GGA-PBEsol run on niobium monoarsenide [I4₁md] finished: shear modulus (Hill average) = 94.79 GPa, Young's modulus (Hill average) = 241.5 GPa, elastic constant C11 = 293.6 GPa, elastic constant C12 = 155.0 GPa, elastic constant C13 = 120.8 GPa, elastic constant C33 = 238.6 GPa
GGA-PBEsol run on Y₂InGaO₆ [P6̄m2] finished: volume = 13.2 Å³/atom
PET-OMat-S (machine-learned potential) run on C₃Si₅ [Cmm2] finished: energy of formation = 0.45 eV/atom
RPBE run on BaVO₂S [P4/mmm] finished: net moment = 0.20 μB/atom
PET-MAD-S 1.6 (machine-learned potential) run on ZrSiC₂ [P3m1] finished: shear modulus (Hill average) = 79.81 GPa, Young's modulus (Hill average) = 206.0 GPa, elastic constant C11 = 296.1 GPa, elastic constant C12 = 87.37 GPa, elastic constant C13 = 89.28 GPa, elastic constant C33 = 357.3 GPa
GGA-PBE run on B2 cobalt monoaluminide finished: volume = 11.7 Å³/atom
HSE06 hybrid DFT run on Pb₆ZnTe₇ [R3̄m] finished: calculated band gap = 0.60 eV
GGA-PBEsol run on wurtzite carborundum, -1% biaxial strain in the (0001) plane finished: calculated band gap = 1.98 eV; vs experiment: unstrained SiC (2H, P63mc): band gap = 3.2 eV
PET-OMat-S (machine-learned potential) run on Cs₄V₂S₅ [Cm], -0.8% biaxial strain in the (010) plane finished: volume = 43.1 Å³/atom
PET-MAD-S 1.6 (machine-learned potential) run on TaNb₃N₄ [R3̄m] finished: volume = 10.8 Å³/atom
DFT-LDA run on MgCd2Zn3O6 [Cm] finished: hole mass (harmonic mean over directions) = 0.298 m_e
DFT-LDA run on K₃Cl₂Br [P6̄m2], P-6m2 order with 19% unlike pairs (remark: doubtful: it includes the strain energy of another functional's geometry) finished: energy relative to the P-6m2 order with 38% unlike pairs = -1.829 meV/atom
GGA-PBEsol run on Ca₂STe [P6̄m2] finished: calculated smallest direct gap = 2.580 eV
r2SCAN meta-GGA run on ZrTiVN₃ [P3m1], -1.6% uniaxial strain along [1-100] finished: volume = 10.0 Å³/atom
PBE+D3(BJ) run on Bi7AsTe4 [P3m1], on the lattice of Bi7AsSe4 finished: calculated band gap = 0.00 eV
GGA-PBE run on SrCa₂MgGe₂ [Pmn2₁], on the lattice of SrCa2MgPb2 finished: calculated band gap = 0.00 eV